Simulation summary

formula  space group  method  remark  formation energy [eV/atom]
rhombohedral BiAg2KCl6  R-3  PBEsol+D3(BJ)  -  -1.02
monoclinic ordered Sn2Se1.5S1.5  P2/m  r2SCAN-L  doubtful: it includes the strain energy of another functional's geometry  -0.40
orthorhombic PdNi5Ti2  C222  RPA@r2SCAN  -  -0.39
tetragonal AgPtZr  I4mm  HSE06  -  -0.75
SrFePtP2  I-4m2  HSE06  -  -0.56
orthorhombic TiZrHf2Si2  Fmm2  PET-OMAD-S (machine-learned potential)  -  -0.77
monoclinic SnHfO4  C2/c  PBEsol  -  -2.59
orthorhombic Pb4Se2STe  Cmmm  LDA  -  -0.50
trigonal Al2In4PAs5  P3m1  PBEsol  -  -0.24
NbP2  C2/m  PET-OMAD-S (machine-learned potential)  -  -0.79
tetragonal InNi6Ta  P4/mmm  LDA  -  -0.31
triclinic ZnRb3F6  P-1  r2SCAN  -  -2.58
tetragonal MgLa2O2  I4/mmm  PBEsol  -  -2.29
monoclinic WTaGe2Si2  C2/m  PET-MAD-S 1.6 (machine-learned potential)  -  -0.14
orthorhombic ordered MoAs0.5P0.5  Imm2  r2SCAN  -  -0.45
tetragonal MnBaAs  P4/nmm  LDA  doubtful: it includes the strain energy of another functional's geometry  -0.55